Simulation summary

compound & symmetry & system & functional & remark & result \\
\hline
elemental ruthenium & P6$_3$/mmc & atomic phosphorus adsorbed on the (0001) surface, unreconstructed, on the close-packed B step with triangular microfacet, vicinal (01$\bar{1}$9), mean terrace 10.5 Å, A and B steps in alternation, one P per 8.1 Å of step edge, step-adsorbed P binding 1 Ru of the step foot, 2 Ru of the terrace and 2 Ru of the step edge & PBEsol & converged only to about 0.04 eV & ΔΦ relative to the clean surface 0.06 eV \\
(2×1)-reconstructed Si$_{0.5}$Ge$_{0.5}$(100) surface with each dimer atom terminated by one fluorine atom & - & etch step (*Si)SiF3 + *Ge-F → *Si-*Ge + SiF4(g), where the two that stay were already bonded before the step (SiF4 leaving, with a neighbour's F; once the site has reacted with 2 F2), 1.22 nm² cell, at the silicon atom that initially has bonds of 1.56, 1.58 and 1.60 Å to fluorine and 2.33 Å to silicon and loses the 2.33 Å bond & rev-vdW-DF2//r2SCAN+rVV10 & r2SCAN+rVV10 missed its lab check on barriers; one random arrangement of the alloy & E$_a$ 0.88 eV \\
h-boron nitride & P6$_3$/mmc & v$_{\mathrm{B}}$-Be$_{\mathrm{B}}$, at the measured lattice, charge -1, spin 1/2, about C1 symmetry, nucleus: N with 3 B at 1.43 to 1.45 Å, 2.36 Å from the atom with the most spin & DD-PBE0 on HSE06 geometries & - & ¹⁴N Fermi contact hyperfine constant 14.2 MHz; dipolar hyperfine coupling T of ¹⁴N (A∥ = A$_{iso}$ + 2T) 2.72 MHz; quadrupolar coupling constant C$_Q$ for nitrogen-14 0.36 MHz; site spin magnetisation (Voronoi-cell integration) 0.042 electrons \\
interstitial Y in amorphous Mo$_2$C & - & inserted into the largest voids, then relaxed, average over sites & r²SCAN & this method missed its lab check; a learned potential made the glass; single hops understate the barrier to diffusion & activation energy of the lowest-barrier elementary jump 4.49 eV; solution energy at the saddle point of the lowest-barrier hop, relative to bulk Y 5.33 eV \\
SiH$_3$CH$_3$_ad on the mixed Co–Si termination of CoSi(100) already covered by Si adatoms at an areal density of 13.7 nm⁻² & - & in-plane cell area 1.17 nm² & rev-vdW-DF2 & - & net charge of the adsorbed species by Bader analysis -0.05 e; work function change upon adsorption, ΔΦ -0.05 eV; highest unscaled harmonic adsorbate frequency ω$_{max}$ 3021 1/cm \\
reaction Ni(CH2CHCH2)Cp(g) + 8 H2O2(g) → Ni(s) + 8 CO2(g) + 13 H2(g) & - & - & ωB97M-V with measured sublimation enthalpies & this method missed its lab check & ΔH$_{rxn}$(298 K) -23.80 eV \\
gaseous InMeF2 & - & name: difluoro(methyl)indium & binary-encounter-Bethe (BEB) theory on G0W0 levels//ωB97X-D3(BJ) & not checked against measurements & electron energy at the peak of the ionisation cross section 99 eV \\
In at the Σ9 (111)/($\bar{1}$$\bar{1}$5) asymmetric [1$\bar{1}$0] tilt boundary of an fcc Cu bicrystal & - & solute on the Cu site 3.2 Å away from the interface plane, boundary area of 1.00 nm² per solute atom & r²SCAN & this method missed its lab check & segregation energy ΔE$_{seg}$ from a bulk Cu substitutional site (negative if bound) -0.35 eV \\
monolayer MoS$_2$ containing Cl_S substitutional defects at 8.6 nm⁻² & - & recoil ejection of MoCl from the surface, kick away from the surface along its normal, on MoCl as a whole incl. bridging ligands, 3 Mo-S, 2 Mo-Cl and 2 Cl-Mo anchoring bonds, Mo 1.97 Å below the topmost atom, 1.40 nm² cell, 0 K & r2SCAN molecular dynamics & not checked against measurements & estimated final outward KE of escaped MoCl$_2$ following a recoil of 12.84 eV 0.83 eV \\
Wulff-shaped particle of α (corundum, R-3c) Ga2O3 & - & unpassivated, estimated from bulk and surface energies only & LDA on r2SCAN+rVV10 geometries & the same calculation in r2SCAN+rVV10 missed its lab check; probably wrong, as the bulk phases come out in the wrong order & equivalent sphere diameter above which it is more stable than the β (C2/m) phase (at that phase's density) 32 nm \\
SiI$_2$N(C(CH$_3$)(NCH$_3$))(CH$_3$)* → SiIN(C(CH$_3$)(NCH$_3$))(CH$_3$)* + I* on the Co/Si-terminated CoSi$_2$(110) surface & - & - & harmonic transition-state theory on r2SCAN+rVV10//rev-vdW-DF2 & the same calculation in rev-vdW-DF2 missed its lab check on barriers & log10 of the rate constant of the forward reaction in s⁻¹ at 200 °C 10.9; log10 of the rate constant of the forward reaction in s⁻¹ at 300 °C 11.1; log10 of the rate constant of the forward reaction in s⁻¹ at 400 °C 11.3; base-10 logarithm of the per-site reverse rate constant in s⁻¹ at 300 °C and unit coverages 8.2 \\
aluminium & Fm$\bar{3}$m & Ru solute & optB86b-vdW on r2SCAN geometries & the same calculation in r2SCAN missed its lab check on differences between solutes & Q$_{vac}$ (equilibrium, from the most stable site) 2.42 eV \\
alpha-quartz SiO2 & P3221 & Mg on Si's site next to P on Si's site, net spin 1 μB at charge -2 and 0 μB at charge -3 & HISS & one charge is never the lowest (negative U); the pair isn't bound at some charges; an unsure charge correction; such values missed their lab check & vertical absorption energy for exciting an electron from the defect at charge -3 to the conduction band 4.62 eV; vertical optical emission energy, defect to valence band, charge -3 before capture 4.36 eV \\
Mg3CdTe4 & P-43m & Fe on Mg's site, an ordered alloy & HSE06 & spin-orbit coupling matters here, and is left out; less sure for a partly filled d or f shell; the host's gap may be too narrow; this method missed its lab check & charge-state transition level (+1/0) referenced to the VBM 0.27 eV; charge-state transition level (+1/0) under the CBM 2.49 eV; charge-state transition level (0/−1) referenced to the VBM 2.54 eV; charge-state transition level (0/−1) under the CBM 0.21 eV \\
amorphous In-Ga-Zn oxide (In:Ga:Zn = 1:4:1) & - & Ga atom (neighbours O at 1.87, 1.88, 1.91, 1.94 and 2.30 Å; nearest metal Zn at 2.98 Å; 2.84 Å from the defect) at interstitial H (charge +1; as a hydroxyl; nearest metals Ga at 2.3 Å, In at 2.5 Å, In at 2.5 Å, Ga at 2.6 Å and Ga at 2.8 Å) & r2SCAN ΔSCF & not checked against measurements; a learned potential made the glass; without the cell's charged background, about 0.2 eV higher per unit of positive charge & Ga 2p XPS binding energy shift vs. the mean over Ga atoms in the defect-free film 0.47 eV \\
low-k OSG hydrolysis in water with H$_3$PO$_4$ assisting (cluster Si(CH$_3$)F$_2$-OSiH$_3$, Si-O bond broken) & - & associative pathway, 3 additional explicit waters, etchant concentration 1 mol/L & LC-ωPBE-D3(BJ)/SMD//B3LYP-D4 & this method missed its lab check & activation free energy at 25 °C (largest rise from the reactants or any earlier minimum) 58.4 kJ mol⁻¹; log10 of the per-bond transition state theory rate in s⁻¹ at 25 °C in 1 M etchant 2.6 \\